r2SCAN+rVV10 predicts that the band of the O-H stretch of hydrogen-bonded OH bonded to Si (the lower in wavenumber of 2 such; one mode per cell) at the reacting site before the step O-H* + O-SiH3* → (O)2SiH2* + H2 (earlier: SiH3(NiPr2) binds at O-H and loses NiPr2 as HNiPr2) on amorphous SiO₂ with 4.1 OH/nm² (1.5 nm² surface cell) (remark: not checked against measurements; one small patch, and a learned potential made the glass) has an infrared intensity (per cell, field normal to the surface) of 0.0 km/mol.

DFT-PBEsol predicts that the band of the Ge-H stretch of GeH bonded to Ge and two Si (one mode per cell) at the reacting site after the step SiH3CH3(g) → SiH2CH3* + H* (at the two atoms of one dimer (bare Ge and bare Ge)) on (001) face of silicon (2×1 structure, rest of the surface covered with H) (2.4 nm² surface cell) (remark: not checked against measurements; the product may have lower forms; rough, from few k-points) has an infrared intensity (per cell, summed over both in-plane directions) of 37 km/mol.

r2SCAN+rVV10 predicts that the band of the N-H stretch of hydrogen-bonded NH bonded to two Si (one mode per cell) at the reacting site after the step N-H* + SiH3(NiPr2) → N-SiH3* + HNiPr2 on β-Si₃N₄(0001) with surface densities of 6.0 nm⁻² for NH₂ and 6.0 nm⁻² for NH (1.5 nm² surface cell) (remark: not checked against measurements; the product may have lower forms) has an infrared intensity (per cell, field normal to the surface) of 30 km/mol.

rev-vdW-DF2 gives the band of the umbrella of CH3 bonded to Si (3 modes per cell) at the reacting site after the step O-H* + SiMe3(NMe2) → O-SiMe3* + HNMe2 on dimerized Ge(100)-(2×1) slab with one Ge–OH and one Ge–H bond per dimer (all Ge–OH on the same side of the row) (1.3 nm² surface cell) (remark: not checked against measurements; the product may have lower forms) an infrared intensity (per cell, field normal to the surface) of 16 km/mol.